| compound | space group | theory | non-dissociative H2 adsorption energy with the r2SCAN functional [eV] |
|---|---|---|---|
| K2Nb6P3S6(100) surface | Pmc21 | r2SCAN | -0.15 |
| double perovskite Ba2YReO6(100) surface | - | r2SCAN | -0.18 |